AlI$_2$ on the (101) face of Al/Cu-terminated θ-CuAl$_2$ by optB88-vdW//rev-vdW-DF2 (remark: the same calculation in rev-vdW-DF2 missed its lab check) → formation energy (against Al(s), HI(g) and H2(g)) -3.22 eV
rutile O$_2$Ti, Fe at the Ti position, μ$_{tot}$(q = 0) = 4 μB, μ$_{tot}$(q = -1) = 5 μB by HSE06 + one-dimensional multiphonon theory (remark: depends on the cell's size; the host also self-traps holes; from an extrapolated curve; other routes probably dominate; such values missed their lab check badly, and real capture can be far faster) → direct multiphonon capture cross-section at 300 K (hole capture at charge -1) 8.8e-18 cm², direct multiphonon capture cross-section at 150 K (hole capture at charge -1) 9.1e-18 cm², direct multiphonon capture cross-section at 450 K (hole capture at charge -1) 8.9e-18 cm², direct multiphonon capture coefficient at 300 K (hole capture at charge -1) 6.3e-11 cm³/s, activation energy of the capture cross-section near 300 K (hole capture at charge -1) 0.00 eV
reaction Ru(C6H6)(chd)* → Ru(cyclo[CH2CHCHCHCHCH])(C6H6)* + H* on Ru(10-15) precovered with 5.9 CO per nm², 1.69 nm² cell, chd: 1,3-cyclohexadiene by harmonic transition-state theory on optB88-vdW//rev-vdW-DF2 (remark: the same calculation in rev-vdW-DF2 missed its lab check on clean surfaces' barriers; any barrier to entering the layer is left out; may be too fast, as any rise to the separated fragments isn't counted) → log10 of the reaction probability per collision from the gas (300 °C, if the layer doesn't block it) 0.0
CHCHCCH on Pt(111) by RPBE//rev-vdW-DF2 (remark: the same calculation in rev-vdW-DF2 missed its lab check) → formation energy (against CH4(g) and H2(g)) 5.83 eV
reaction of GeCl$_2$(OH)$_2$ with H$_2$O to form GeCl(OH)$_3$ and HCl in the gas phase by r2SCAN-D4//ωB97X-D3(BJ) (remark: the same calculation in ωB97M-V missed its lab check on activation energies; part of the path wasn't followed, so the barrier may be higher) → activation enthalpy at 298 K (from separated reactants, singlet path) 36.4 kJ/mol
(111) face of bare rhodium, ordered monolayer of the alkyne C20H38 (R-C≡CH → RCC* + ½ H2, R = octadecyl), 5.36 × 10¹⁴ molecules/cm², 1 per cell by BEEF-vdW on rev-vdW-DF2 geometries (remark: not checked against measurements) → reaction energy per molecule (from the uncoated surface and the gas, negative if favourable) -2.76 eV, work function of the uncoated surface 5.37 eV
amorphous 10:1:1 indium-gallium-zinc oxide, O atom (of a hydroxyl; neighbours In at 2.25 Å (which has 6 O), In at 2.27 Å (6 O), In at 2.28 Å (6 O); H at 0.983 Å; 0.98 Å from the defect) at interstitial H (charge +1; as a hydroxyl; nearest metals In at 2.8 Å, In at 2.9 Å, In at 2.9 Å, In at 3.0 Å and In at 3.0 Å) by LAK on r2SCAN geometries (remark: such values missed their lab check; a learned potential made the glass; includes a lasting rearrangement of the glass) → quadrupole coupling C_Q of ¹⁷O -5.47 MHz, field-gradient asymmetry η 0.16
OH-terminated amorphous SiO$_2$ (4.1 OH nm⁻²), band of the torsion of OH bonded to Si (one mode per cell) at the reacting site after the step O-H* + HfCl4 → O-HfCl3* + HCl, A$_{cell}$ = 1.5 nm² by DFT (PBEsol) (remark: such values missed their lab check in r2SCAN+rVV10; one small patch, and a learned potential made the glass; the product may have lower forms; less sure, as it couples to atoms that were held) → harmonic wavenumber 468 cm-1
wurtzite AlN (space group P63mc), Ga on Al's site next to S on N's site, charge -1, atom: S with 3 Al at 2.21 to 2.24 Å and 1 Ga at 2.44 Å, part of the defect by DFT (r2SCAN) → Bader charge of S (ground state) -1.59 e
2H-WSe$_2$ (space group P63/mmc) with F replacing 1% of the Se atoms (3.2×10²⁰ cm⁻³), bulk van der Waals crystal, ordered neutral dopants, lattice fixed at undoped-host r2SCAN+rVV10 values, m (Cs) site, without spin-orbit coupling by TASK on r2SCAN+rVV10 geometries (remark: not checked against measurements; another form is close in energy, and other methods may prefer it) → theoretical mean energy of the majority-spin impurity band in the gap (above the valence band edge) 0.38 eV, theoretical bottom of the majority-spin impurity band in the gap (above the valence band edge) 0.38 eV, theoretical top of the majority-spin impurity band in the gap (above the valence band edge) 0.39 eV, filling of the majority-spin impurity band in the gap 100 %, share on F of the majority-spin impurity band in the gap 6 %, share on F's neighbors of the majority-spin impurity band in the gap 63 %
diamond(100)-(2×1), with one H on each dimer atom, after replacing 7.9 H per nm² by F, 1.01 nm² cell by rev-vdW-DF2//r2SCAN+rVV10 (remark: r2SCAN+rVV10 missed its lab check on level shifts) → shift of the vacuum level from the unmodified surface (against the potential deep in the slab) 2.27 eV
gallium zinc oxide (amorphous, 2 Ga per 1 Zn), O atom (bonded to 2 Ga and 1 Zn at 1.85 to 1.96 Å), quenched structure 7, no defects by r2SCAN with semicore states (remark: such values missed their lab check; a learned potential made the glass) → quadrupole coupling C_Q of ¹⁷O 5.86 MHz
gaseous SiHMe2Cl, name: chlorodimethylsilane by G0W0@ωB97X-D3(BJ)//ωB97X-D3(BJ) (remark: not checked against measurements) → binding energy of occupied level 8 (counted from the highest, with levels of like energy grouped) 22.7 eV, binding energy of occupied level 9 (counted from the highest, with levels of like energy grouped) 23.2 eV, binding energy of occupied level 10 (counted from the highest, with levels of like energy grouped) 25.0 eV
the gas-phase dissociative ionization e⁻ + Cu(MeCp)2 → Cu(MeCp)⁺ + MeCp + 2 e⁻ by r2SCAN-D4//ωB97X-D3(BJ) (remark: not checked against measurements) → thermochemical threshold energy at 0 K 9.61 eV
product complex of the gas-phase ligand exchange Hf(N(CH3)2)4 + SiH2Cl2 → Hf(N(CH3)2)3Cl + SiH2ClN(CH3)2, calculated as a singlet by PBE0-D3(BJ)//ωB97X-D3(BJ) (remark: not checked against measurements) → enthalpy at 298 K relative to the separated reactants -135.8 kJ/mol
reactant complex of the gas-phase protolysis Ta((CH3)3CN)(N(CH3)2)3 + HCOOH → Ta((CH3)3CN)(N(CH3)2)2(HCOO) + HN(CH3)2, calculated as a singlet by ωB97X-D3(BJ) → entropy at 298 K and 1 bar relative to the separated reactants -158.4 J/(mol K), total Hirshfeld charge on the first reactant's atoms 0.13 e
InP, Pt at the In position, μ$_{tot}$(q = +1) = 2 μB, μ$_{tot}$(q = 0) = 3 μB by DFT (r2SCAN) (remark: the spin is unsure) → mass-weighted displacement ΔQ between the charge states (+1/0) 1.95 amu^½ Å, largest displacement of an atom between the charge states (+1/0) 0.08 Å
F in fcc Ir (at the Σ5 (001) twist GB), sitting substitutionally on Ir positions, solute excess counted as 1.35 solute atoms per nm² by LAK + Landauer transport (remark: the same calculation in r2SCAN missed its lab check on pure metals' clean boundaries; may not be converged) → specific resistance added to the clean boundary's 0.055 fΩ m², specific resistance 0.678 fΩ m², mean electron reflection probability 57.5 %, Landauer conductance per area 0.8472 ×10¹⁵ S/m²
amorphous In-Ga oxide (In:Ga = 1:2), O atom (bonded to 1 In and 2 Ga; 2.98 Å from the defect) at an O vacancy holding two H (charge 0; as two H on metals; the missing O was bonded to 2 In and 1 Ga; nearest metals Ga at 1.9 Å, Ga at 2.7 Å, In at 2.9 Å, Ga at 3.2 Å and In at 3.3 Å) by DFT (r2SCAN) (remark: such values missed their lab check; a learned potential made the glass) → quadrupole coupling C_Q of ¹⁷O 4.09 MHz, field-gradient asymmetry η 0.41
Si$_2$N$_2$O in the amorphous state, reaction Si-O + H2S → Si-SH + H-O of one molecule with one Si-O bond, site selected as typical, Si–O distance 1.61 Å, first shell of 1 O and 3 N for the attacked Si and 2 Si for the leaving O, Si–O–Si = 163° by PBE0-D3(BJ) on r2SCAN+rVV10 geometries (remark: the same calculation in r2SCAN+rVV10 missed its lab check on reaction energies; a learned potential made the glass; other bonds change too) → reaction energy (from the free gas and the empty glass, negative if favourable) 2.56 eV
clean Ta-terminated θ-TaN(0001), ordered monolayer of the carboxylic acid C7H6O2 (R-COOH → RCOO* + ½ H2, R = phenyl), 4.48 × 10¹⁴ molecules/cm², 2 per cell by r2SCAN+rVV10 on rev-vdW-DF2 geometries (remark: not checked against measurements) → work function of the uncoated surface 5.24 eV
monoclinic ZrO2 (space group P21/c), Nb on Zr's site next to Sc on Zr's site, charge +1, spin 1/2, about C1 symmetry, nucleus: Nb with 7 O at 1.87 to 2.32 Å, part of the defect, 4.27 Å from the atom with the most spin by r2SCAN on HSE06 geometries (remark: transition-metal guests' couplings missed their lab check; a lower, rearranged state exists; in a test radical the isotropic part was over 25% off the all-electron value) → isotropic ⁹³Nb hyperfine coupling a -0.14 MHz, axial ⁹³Nb hyperfine coupling b (A∥ = a + 2b) -0.12 MHz
AlAs (space group F-43m), Fe on Al's site at the Al core of the 90° Shockley partial, Burgers vector 1/6⟨112⟩, line along ⟨110⟩, glide plane (111), core structure: glide set, with the double-period reconstruction, one defect per 16.1 Å of line by DFT (r2SCAN) → distance from Fe to its nearest atom (in the bulk, charge -1) 2.45 Å, Löwdin charge of Fe (in the bulk, charge -1) 0.98 e, Hirshfeld moment of Fe (in the bulk, charge -1) 3.38 μB
the aqueous cleavage of the Zn-Se bond of Zn(OH)(H2O)2-SeH (a cluster model of ZnSe) by H3PO4, 3 further explicit waters, etchant at 1 mol/L, a path on which the metal first binds the new group by r2SCAN-D4/SMD//B3LYP-D4 (remark: this method missed its lab check; includes the metal's uptake of water; the metal may hold too few waters) → Gibbs energy of the reactant complex relative to the separated reactants (25 °C) -49.8 kJ/mol, Gibbs energy of the first transition state relative to the separated reactants (Zn-O forms, 25 °C) -29.1 kJ/mol, Gibbs energy of the intermediate relative to the separated reactants (with the bond whole and a new group other than water on the metal, 25 °C) -61.6 kJ/mol, Gibbs energy of the second transition state relative to the separated reactants (Zn-Se breaks, 25 °C) -12.7 kJ/mol, Gibbs energy of the product complex relative to the separated reactants (25 °C) -30.1 kJ/mol